At the PET-OMat-S (machine-learned potential) level, BeAl2SiP4 (I-42m, No. 121) shows a bulk modulus of 85 GPa.
At the rigid-ion Morse (force field) level, Ca2Ti2SnO8 (C2/m, No. 12) shows a bulk modulus of 125 GPa.
According to DFT-PBEsol, Ta2WNbP4 (P-6m2, No. 187) has a bulk modulus of 221 GPa.
According to PBE0, Ca2Zr3O8 (C2/m, No. 12) has a bulk modulus of 121 GPa.
At the DFT-PBEsol level, Sn4GeSe6 (C2/m, No. 12) shows a bulk modulus of 46 GPa.
At the hybrid DFT (HSE06) level, VMo (Fd-3m, No. 227) shows a bulk modulus of 250 GPa.
According to DFT-PBEsol, CrPbS2 (R-3m, No. 166) has a bulk modulus of 69 GPa.
According to AM05, LiYPtSi (F-43m, No. 216) has a bulk modulus of 117 GPa.